Simulation summary

optB88-vdW//r2SCAN+rVV10 run on a-Si3N4 slab terminated by NH2 (4.3 nm⁻²) and NH (4.3 nm⁻²), bis(ethylcyclopentadienyl)ruthenium adsorbed on a full inhibitor layer of benzotriazole (bound by benzotriazole + NH2* → C6H4N3* + NH3; 3.4 per nm²), lateral cell area: 1.16 nm² (remark: not checked against measurements; one patch of a glass that a learned potential made; the slab has a lower form) finished: molecular adsorption energy (negative if bound) = -0.93 eV
rev-vdW-DF2//r2SCAN+rVV10 run on H/Si(100)-(2×1) at one H per dimer atom, SiH4 adsorbed, lateral cell area: 1.18 nm² (remark: not checked against measurements) finished: molecular adsorption energy (negative if bound) = -0.20 eV
ωB97M-V//r2SCAN+rVV10 run on amorphous Ta2O5 surface bearing 4.7 OH groups per nm², bis(ethylcyclopentadienyl)ruthenium adsorbed on a full inhibitor layer of acetic acid (bound by AcOH + OH* → C2H3O2* + H2O; 3.9 per nm²), lateral cell area: 1.27 nm² (remark: not checked against measurements; one patch of a glass that a learned potential made; the slab has a lower form) finished: molecular adsorption energy (negative if bound) = -0.94 eV
optB88-vdW//r2SCAN+rVV10 run on clean (110) facet of W, bis(tert-butylimido)bis(dimethylamido)molybdenum adsorbed on a full inhibitor layer of aniline (bound by aniline → C6H6N* + ½ H2; 2.0 per nm²), lateral cell area: 1.48 nm² (remark: not checked against measurements) finished: molecular adsorption energy (negative if bound) = -1.28 eV
optB88-vdW//r2SCAN+rVV10 run on amorphous SiO2 with 4.1 OH per nm², tetrakis(dimethylamido)hafnium adsorbed on a full inhibitor layer of trimethoxy(phenyl)silane (bound by SiPh(OMe)3 + H* → SiC8H11O2* + CH4O; 2.1 per nm²), 1.45 nm² cell (remark: not checked against measurements; one patch of a glass that a learned potential made; the slab has a lower form) finished: molecular adsorption energy (negative if bound) = -1.14 eV
optB88-vdW//r2SCAN+rVV10 run on hydroxylated monoclinic ZrO2(-111) facet bearing 4.5 bridging OH groups per square nanometer, bis(ethylcyclopentadienyl)ruthenium adsorbed on a full inhibitor layer of ethanol (bound by EtOH + OH* → C2H5O* + H2O; 4.5 per nm²), less one molecule per cell,, lateral cell area: 1.33 nm² (remark: not checked against measurements) finished: molecular adsorption energy (negative if bound) = -1.05 eV
optB88-vdW//r2SCAN+rVV10 run on clean (110) facet of Mo, trimethylindium adsorbed on a full inhibitor layer of butanethiol (bound by BuSH → C4H9S* + ½ H2; 5.9 per nm²), less one molecule per cell,, lateral cell area: 1.54 nm² (remark: not checked against measurements) finished: molecular adsorption energy (negative if bound) = -0.58 eV
rev-vdW-DF2//r2SCAN+rVV10 run on clean (0001) facet of Ru, butanethiol adsorbed, lateral cell area: 1.01 nm² (remark: this method missed its lab check on desorption) finished: molecular adsorption energy (negative if bound) = -1.77 eV
r2SCAN+rVV10 run on amorphous HfO2 with 6.7 OH per nm², H2O adsorbed on a full inhibitor layer of ethanol (bound by EtOH + OH* → C2H5O* + H2O; 5.9 per nm²), 1.19 nm² cell (remark: this method missed its lab check on layers' densities and losses; one patch of a glass that a learned potential made; the reference surface relaxed to a lower form) finished: molecular adsorption energy (negative if bound) = -1.13 eV
rev-vdW-DF2//r2SCAN+rVV10 run on clean (111) facet of Cu, HfCl4 adsorbed on a full inhibitor layer of iodoethane (bound by EtI → C2H5* + I*; 2.7 per nm²), less one molecule per cell,, lateral cell area: 1.48 nm² (remark: not checked against measurements) finished: molecular adsorption energy (negative if bound) = -0.95 eV
rev-vdW-DF2//r2SCAN+rVV10 run on pristine (100) surface of TiN, (2,4-dimethylpentadienyl)(ethylcyclopentadienyl)ruthenium adsorbed on a full inhibitor layer of aniline (bound by aniline → C6H6N* + ½ H2; 4.5 per nm²), less one molecule per cell,, lateral cell area: 1.78 nm² (remark: not checked against measurements; its electronic state is in doubt) finished: molecular adsorption energy (negative if bound) = -0.66 eV
HSE06-D3(BJ)//r2SCAN+rVV10 run on amorphous Al2O3 surface bearing 7.2 OH groups per nm², HfCl4 adsorbed on a full inhibitor layer of ethanol (bound by EtOH + OH* → C2H5O* + H2O; 5.4 per nm²), lateral cell area: 1.11 nm² (remark: not checked against measurements; one patch of a glass that a learned potential made; the slab has a lower form) finished: molecular adsorption energy (negative if bound) = -1.02 eV
RPBE//r2SCAN+rVV10 run on disordered RuO2 layer on Ru(0001), with 3.8 OH per nm² (a model of ruthenium's native oxide), tetrakis(dimethylamido)hafnium adsorbed, 1.57 nm² cell (remark: not checked against measurements; a structure isn't fully relaxed; includes a change of the surface's moments; includes a rearrangement of the surface; its electronic state is in doubt; one patch of a glass that a learned potential made) finished: molecular adsorption energy (negative if bound) = -0.27 eV
optB88-vdW//r2SCAN+rVV10 run on bare (001) face of TiSi2 in the C54 structure (Strukturbericht notation), tetrakis(dimethylamido)hafnium adsorbed on a full inhibitor layer of (dimethylamino)trimethylsilane (bound by SiMe3(NMe2) → SiC3H9* + C2H6N*; 1.3 per nm²), less one molecule per cell,, lateral cell area: 1.57 nm² (remark: not checked against measurements; the inhibitors move aside, over an unknown barrier; the slab has a lower form) finished: molecular adsorption energy (negative if bound) = -2.83 eV
HSE06-D3(BJ)//r2SCAN+rVV10 run on amorphous InGaZnO4 surface bearing 6.9 OH groups per nm², MoO2Cl2 adsorbed on a full inhibitor layer of butanethiol (bound by BuSH + OH* → C4H9S* + H2O; 5.2 per nm²), less one molecule per cell,, lateral cell area: 1.16 nm² (remark: not checked against measurements; one patch of a glass that a learned potential made; the slab has a lower form) finished: molecular adsorption energy (negative if bound) = -0.79 eV
rev-vdW-DF2//r2SCAN+rVV10 run on amorphous TiO2 surface bearing 4.1 OH groups per nm², bis(dimethylamino)dimethylsilane adsorbed, lateral cell area: 1.46 nm² (remark: not checked against measurements; one patch of a glass that a learned potential made) finished: molecular adsorption energy (negative if bound) = -1.15 eV